Task: estimate the HSE06-D3(BJ)//r²SCAN+rVV10 result for the etch step (*O)SiF3 + HCl(g) + NH3(g) → *OH + NH3(g) + SiClF3(g) (HCl breaking the last Si-O back bond, with NH3 as the proton's relay; once the site has reacted with 2 HF) on amorphous SiO2 with a surface OH density of 4.1 nm⁻² (at the silicon atom originally bound to fluorine at 1.56, 1.57 and 1.57 Å and to oxygen at 1.60 Å, with the 1.60 Å bond being cleaved, 1.45 nm² slab model) (remark: r2SCAN+rVV10 missed its lab check on barriers; a barrierless path may exist; a higher saddle may lie on the way; one patch of a glass that a learned potential made; one site of one small amorphous model; the product is barely a minimum; the saddle covers only a later part of the step; the saddle covers only part of the step; the surface is metastable, as it has a lower form).
Answer: reverse barrier from the adsorbed products 0.00 eV

Q: What does r²SCAN give for a Ga atom (bonded to 4 O; 2.44 Å from the defect) at interstitial H (charge -1; as H on metal; nearest metals Zn at 1.7 Å, Ga at 1.9 Å, Zn at 2.1 Å, Ga at 2.4 Å and Zn at 2.9 Å) in a-In–Ga–Zn–O with cation ratio In:Ga:Zn = 1:3:6 (remark: not checked against measurements; a learned potential made the glass; usually not the lowest form at this charge; without the cell's charged background, about 0.2 eV higher per unit of positive charge; with the core hole its sign may differ)?
A: The initial-state gallium 1s core-electron binding energy minus its mean value in the film without defects is 0.07 eV and the initial-state chemical shift of the Ga 1s XPS binding energy from the same atom's defect-free value is -0.01 eV.

Task: estimate the HSE result for a S_C-S_C pair in diamond (C) (charge +1, spin 1/2, about C2h symmetry, nucleus: C with 4 C at 1.54 to 1.58 Å, 2.62 Å from the atom with the most spin, mean of 4 alike).
Answer: ¹³C hyperfine A-tensor eigenvalue closest to zero 6.92 MHz, ¹³C hyperfine principal value A2 (intermediate in magnitude) 7.75 MHz, ¹³C hyperfine principal value Azz (largest in magnitude) 8.94 MHz and core-polarization contribution to the ¹³C isotropic hyperfine coupling constant 0.44 MHz

Q: What does r²SCAN+rVV10 give for the reaction Si-O + HBr → Si-Br + H-O of one molecule with one Si-O bond in non-crystalline silicon oxycarbide containing 9 atom % C but no H (simulation cell Si42C10O64) (at one typical 1.63 Å bond of the attacked SiO4 unit, leaving O shared by 2 Si with a bond angle of 134°, transition-state values) (remark: the glass is a bond-switching model; the attacked bond doesn't fully break)?
A: The Bader charge on the attacked Si atom is 3.17 e, the atoms-in-molecules (AIM) net charge of the leaving oxygen is -1.55 e, the atoms-in-molecules (AIM) net charge of the molecule's bromine is -0.63 e and the net atomic charge of the transferred H from Bader analysis is 0.64 e.

Q: What does r²SCAN molecular dynamics give for the recoil ejection of F from the surface of Si0.5Ge0.5(100) (2×1), H-capped on every dimer atom, with 4.9 nm⁻² of the H exchanged for F (1.22 nm² slab at 0 K, outermost F launched along the outward normal, 1 bond to substrate Si) (remark: not checked against measurements; may be off, as the trajectory didn't conserve energy well)?
A: The estimated asymptotic outward kinetic energy of F3Si for an initial recoil energy of 5.167 eV is 0.08 eV.

Task: estimate the HSE result for a La_Al-Ge_Al pair in α-Al2O3 in R-3c, no. 167 (charge 0, spin 1/2, about C1 symmetry, nucleus: La with 9 O at 2.14 to 2.88 Å, part of the defect, 3.31 Å from the atom with the most spin) (remark: this charge is never the stable one; the isotropic part lacks core polarization).
Answer: isotropic hyperfine constant a_iso of ¹³⁹La -2.03 MHz and lanthanum-139 axial hyperfine parameter b (with A∥ = a + 2b) 0.33 MHz

Q: What does r²SCAN give for a Ga atom (bonded to 4 O; to 5 O without the defect; 2.38 Å from the defect) at interstitial H (charge +1; as a hydroxyl; nearest metals Zn at 2.4 Å, Ga at 2.4 Å, In at 2.6 Å, In at 2.6 Å and In at 2.7 Å) in amorphous In-Ga-Zn oxide (In:Ga:Zn = 1:2:1) (remark: not checked against measurements; a learned potential made the glass; without the cell's charged background, about 0.2 eV higher per unit of positive charge; with the core hole its sign may differ)?
A: The initial-state gallium 1s core-electron binding energy minus its mean value in the film without defects is 0.12 eV and the initial-state chemical shift of the Ga 1s XPS binding energy from the same atom's defect-free value is 0.30 eV.

Task: estimate the r²SCAN+rVV10 on rev-vdW-DF2 geometries result for an ordered monolayer of the phosphonic acid C6H7O3P (R-PO(OH)2 → RPO3* + H2, R = phenyl) on (111) face of bare aluminum (grafting density 4.84 molecules/nm², 2 per simulation cell) (remark: not checked against measurements).
Answer: work function of the surface without the monolayer 4.17 eV

Task: estimate the RPBE//rev-vdW-DF2 result for MoF5* dissociation into MoF4* and F* on Si-terminated Mo3Si(110) with 17.7 preadsorbed Mo atoms per nm² (slab area 1.35 × 10⁻¹⁴ cm² per cell) (remark: the clean surface's value is doubtful; further bonds break past the saddle).
Answer: difference in gas-referenced transition-state energy between the covered and clean surfaces (covered − clean) -3.01 eV

Task: estimate the HSE06 on r²SCAN geometries result for a Zn atom (bonded to 4 O at 1.85 to 2.00 Å) in a-Ga-Zn-O (cation ratio Ga:Zn = 2:1) (no defects, quench #4) (remark: such values missed their lab check; a learned potential made the glass).
Answer: ⁶⁷Zn quadrupolar coupling constant C_Q -17.4 MHz

Q: What does r²SCAN give for an O atom (bonded to 3 In and 1 Zn; 2.99 Å from the defect) at interstitial H (charge -1; as H on metal; nearest metals Zn at 1.7 Å, In at 2.1 Å, In at 3.0 Å, Zn at 3.3 Å and In at 3.9 Å) in amorphous In-Zn oxide (In:Zn = 2:1) (remark: such values missed their lab check; a learned potential made the glass; usually not the lowest form at this charge)?
A: The C_Q (e²qQ/h) of ¹⁷O is 3.23 MHz and the asymmetry ηQ of the quadrupole coupling tensor is 0.32.

Task: estimate the r²SCAN+rVV10 result for a bilayer of HfSSe (S-Hf-Se from the bottom) on GaSe in AbbA AbC stacking (stacking written from the bottom layer up, anion sites capitalized, lattice mismatch fully accommodated by strain) (remark: not checked against measurements).
Answer: total energy with respect to AbbA BcA stacking 69.17 meV per unit cell, spacing of the atomic planes bounding the van der Waals gap 3.761 Å and electrostatic potential step Δφ across the slab (vacuum above minus below) -155.7 mV

Task: estimate the HSE result for a Ti_Si-C_Si pair in β-Si3N4 in P6_3/m, no. 176 (charge +1, spin 1/2, about C1 symmetry, nucleus: N with 3 Si at 1.74 to 1.75 Å, 2.81 Å from the atom with the most spin).
Answer: principal component of A(¹⁴N) with the smallest absolute value 2.11 MHz, principal component of A(¹⁴N) with the second-largest magnitude 2.12 MHz, principal ¹⁴N hyperfine coupling constant of largest magnitude 12.4 MHz and part of the ¹⁴N hyperfine constant a_iso due to core-electron spin polarization -3.22 MHz

Task: estimate the PBE0-D3(BJ)//ωB97X-D3(BJ) result for the protolytic elimination of CH4 from Sn(CH3)4 + HI to form Sn(CH3)3I in the gas phase.
Answer: enthalpy of reaction at 298 K -149.0 kJ mol⁻¹

Q: What does optB88-vdW//rev-vdW-DF2 give for the reaction Co(CH3CH(CH3)NC(CH2)NCH(CH3)CH3)(iPr-amd)* → Co(iPr-amd)* + CH3CH(CH3)NC(CH2)NCH(CH3)CH3* on Co/Si-terminated CoSi2(110) (iPr-amd: N,N'-diisopropylacetamidinate) (remark: this method puts whole depositions too far uphill)?
A: The ΔE of reaction with adsorbates at infinite separation is -2.30 eV.

Task: estimate the ωB97M-V//r²SCAN+rVV10 result for CH4 on NH2/H-terminated GaN(10-10), one NH2 per top Ga and one H per top N (adsorbed as the whole molecule, 1.01 per square nanometre) (remark: not checked against measurements).
Answer: E_slab+ads − E_slab − E_ads,free -0.17 eV

Task: estimate the ωB97M-V//ωB97X-D3(BJ) result for the homogeneous gas reaction in which WH3F3 and SiH4 swap ligands to yield WH4F2 and SiH3F (remark: not checked against measurements).
Answer: enthalpy of the singlet transition state relative to the separated reactants at 298 K 32.1 kJ mol⁻¹

Task: estimate the rev-vdW-DF2 result for the band of the O-H stretch of hydrogen-bonded OH bonded to two Hf (one mode per cell) at the reacting site after the step O-H* + SiMe3(NMe2) → O-SiMe3* + HNMe2 on amorphous HfO2 with 6.7 OH/nm² (computational cell 1.2 nm² in area) (remark: not checked against measurements; one small patch, and a learned potential made the glass; the product may have lower forms).
Answer: absolute IR intensity A per cell (E-field perpendicular to the surface) 9.9 km/mol

Task: estimate the PBE0-D3(BJ) on r²SCAN+rVV10 geometries result for the reaction Si-O + HBr → Si-Br + H-O of one molecule with one Si-O bond in F-doped silicon oxide (SiOF) with 7 at.% F (amorphous Si36F8O68 model) (attack on Si bonded to 4 O, cleaving one 1.63 Å bond to O that bridges 2 Si at 128°, site chosen for low product energy) (remark: the same calculation in r2SCAN+rVV10 missed its lab check on reaction energies; the glass is a bond-switching model).
Answer: energy change on reaction, starting from the free gas and the gas-free glass (negative when favoured) -0.22 eV

Q: What does RPBE ΔSCF on r²SCAN+rVV10 geometries give for a Cl atom (bonded to 3 Pd of the surface; one of 2 alike) of reacted Si2Cl6 (split into Cl3Si (on Pd), 2 × Cl (on Pd) and ClSi (on Pd)) on clean (111) surface of palladium (adsorbed at a surface density of 0.95 × 10¹⁴ per cm²) (remark: not checked against measurements; other products may be lower)?
A: The Cl 2p3/2 binding energy shift relative to Cl bonded to Si in gas-phase Si2Cl6 (work function of the adsorbate-free surface added) is -3.29 eV.

Q: What does DD-r²SCAN give for Co_Si in β-SiC (overall spin moment 1 μB when the defect charge is 0, 2 μB when it is -1, metastable arrangement when it is -1)?
A: The offset ΔQ of the potential energy curve minima for charge states 0 and -1 is 0.79 amu^½ Å and the maximum atomic displacement between charge states 0 and -1 is 0.08 Å.

Q: What does LAK ΔSCF on r²SCAN geometries give for a Zn atom (neighbours O at 1.96, 1.97 and 1.98 Å; H at 1.64 Å; nearest metal Zn at 2.73 Å; 1.64 Å from the defect) at an O vacancy holding two H (charge 0; as two H on metals; the missing O was bonded to 1 Ga and 3 Zn; nearest metals Zn at 1.9 Å, Zn at 2.0 Å, Zn at 2.5 Å, Ga at 3.2 Å and Zn at 3.3 Å) in a-In–Ga–Zn–O with cation ratio In:Ga:Zn = 2:1:3 (remark: not checked against measurements; a learned potential made the glass)?
A: The Zn 2p chemical shift in binding energy, referenced to the average of all Zn sites in the defect-free film is -0.19 eV.

Q: What does r²SCAN on HSE06 geometries give for a Mg_Al-Ga_Al pair in aluminum nitride AlN (charge 0, spin 1/2, about Cs symmetry, nucleus: N with 3 Al at 1.88 to 1.89 Å and 1 Ga at 1.95 Å, 2.99 Å from the atom with the most spin) (remark: in a test radical the isotropic part was over 25% off the all-electron value)?
A: The a_iso(¹⁴N) is 4.18 MHz and the ¹⁴N anisotropic hyperfine constant b (A∥ = a + 2b) is 3.86 MHz.

Q: What does HISS give for W-on-Hf substitutional defect near the amorphous HfO2/amorphous SiO2 heterointerface (layer: amorphous HfO2, distance from interface 2: 0.3 Å, bonded atoms: 7 O) (remark: one site in one model; includes a wider rearrangement of the stack; not converged with the cell's size; the same calculation in HSE06 missed its lab check)?
A: The effective Hubbard correlation energy U of the defect at charge -1 is 0.30 eV, the effective Hubbard correlation energy U of the defect at charge -2 is 0.05 eV and the effective Hubbard correlation energy U of the defect at charge -3 is 1.27 eV.

Task: estimate the HSE result for N on O's site next to Sc on Mg's site in MgO in Fm-3m (in its lowest form at each charge) (remark: the pair may not be bound; the supercell may bias an open shell's anisotropy; not checked against measurements).
Answer: lowest principal value of the force dipole tensor at defect charge q = +2, Fermi level at the top of the valence band (positive when it dilates the crystal) 10.8 eV, intermediate principal component of the defect elastic dipole in charge state +2, Fermi energy at the valence-band maximum, positive for a defect that expands the host 11.3 eV and maximum eigenvalue of the elastic dipole tensor Pij for q = +2 and EF = E_VBM (positive = expansive) 11.3 eV

Task: estimate the r²SCAN on HSE06 geometries result for Zn on B's site in BN in F-43m (charge +1, spin 1, about C3v symmetry, nucleus: N with 4 B at 1.56 to 1.57 Å, 2.39 Å from the atom with the most spin, mean of 6 alike) (remark: in a test radical the isotropic part was over 25% off the all-electron value).
Answer: a_iso(¹⁴N) 2.41 MHz and ¹⁴N anisotropic hyperfine constant b (A∥ = a + 2b) 1.45 MHz

Task: estimate the r²SCAN+rVV10//rev-vdW-DF2 result for HI* → H* + I* on F-precovered Mo(110) (10.7 F/nm²) (slab area 1.12 × 10⁻¹⁴ cm² per cell) (remark: the same calculation in rev-vdW-DF2 missed its lab check on clean surfaces' barriers; an adsorbed state may be short-lived; the layer has a lower arrangement that the search missed; the layer rearranges into a higher form than its reference, and a lower one may exist; the saddle is mainly another motion than the bond's breaking).
Answer: intrinsic activation energy of the surface step, from the adsorbed reactant 0.08 eV

Q: What does HSE give for Fe_Y in cubic Y2O3 (charge -2, spin 3/2, on the Y site with 6 O at a mean 2.28 Å, about C1 symmetry, nucleus: O with 1 Fe at 2.14 Å and 3 Y at 2.22 to 2.28 Å, 2.14 Å from the atom with the most spin)?
A: The Fermi contact hyperfine coupling a_iso of ¹⁷O is -3.70 MHz, the anisotropic ¹⁷O hyperfine coupling constant b (A∥ = a + 2b) is 1.04 MHz, the electric quadrupole interaction constant eQV_zz/h of O-17 is -1.66 MHz, the asymmetry of the EFG tensor is 0.50, the Voronoi spin population of the atom is 0.014 electrons and the PAW-sphere s spin population of the atom is 0.001 electrons.

Q: What does HSE give for an O vacancy near the interface of amorphous Al2O3 on bixbyite In2O3(001) (4.1 Å into the amorphous Al2O3 from interface 2, at a site bonded to 3 Al) (remark: one site in one model; one charge is only metastable; a nearby site is lower; a lower state of another sort isn't counted; not converged with the cell's size; a lower structure may be missing; this method missed its lab check)?
A: The ε(+2/+1) relative to the valence band maximum of bixbyite In2O3 is 4.77 eV, the transition level below conduction band of bixbyite In2O3 (+2/+1) is -2.17 eV, the (+2/+1) charge transition level above the VBM of amorphous Al2O3 is 4.47 eV, the E_CBM(a-Al2O3) − ε(+2/+1) is 0.96 eV, the ε(+2/0) relative to the valence band maximum of bixbyite In2O3 is 4.31 eV and the transition level below conduction band of bixbyite In2O3 (+2/0) is -1.70 eV.

Q: What does LAK on r²SCAN geometries give for a Zn atom (neighbours O at 1.92, 1.99 and 2.04 Å; nearest metal Ga at 2.54 Å; 1.7 Å from the defect) at an O vacancy with one H 2.5 Å away (charge 0; as H on metal; the missing O was bonded to 1 Ga and 2 Zn; the metals nearest to the vacant site are Ga at 1.6 Å, Zn at 1.7 Å, Zn at 2.3 Å, Ga at 3.2 Å and Ga at 3.4 Å) in a-Ga-Zn-O (cation ratio Ga:Zn = 1:1) (remark: a learned potential made the glass; this form is never the stable one in HSE06)?
A: The integrated s spin density within the atom's PAW sphere is 0.084 electrons, the p-projected spin density integrated over the atomic PAW sphere is 0.077 electrons and the d-projected spin population within the atomic PAW sphere is 0.003 electrons.

Task: estimate the rev-vdW-DF2 result for dissociation of adsorbed Si2Cl6 into 2 SiCl3* on Ni/Si-terminated NiSi(111) precovered with 1.7 CH2CHCH2 nm⁻² (slab area 1.16 × 10⁻¹⁴ cm² per cell) (remark: the layer rearranges into a higher form than its reference, and a lower one may exist; DFT didn't follow the whole path).
Answer: stretched Si–Si distance of the dissociating bond in the transition state 2.90 Å, magnitude of the imaginary frequency at the transition state in the rigid-slab approximation 115 cm⁻¹, Bader charge on the adsorbate in the transition state (net) -0.85 e and ZPE correction to Ea,fwd -0.05 eV

Task: estimate the rev-vdW-DF2 result for the reaction SiH3CH3* → SiH2CH3* + H* on Co/Si-terminated CoSi(100) precovered with 1.9 (Cp) per nm² (1.56 nm² cell).
Answer: silicon-hydrogen distance in the activated complex (bond being broken) 2.50 Å, magnitude of the imaginary frequency at the transition state in the rigid-slab approximation 434 cm⁻¹, Bader charge on the adsorbate in the transition state (net) -0.24 e and ZPE correction to Ea,fwd -0.08 eV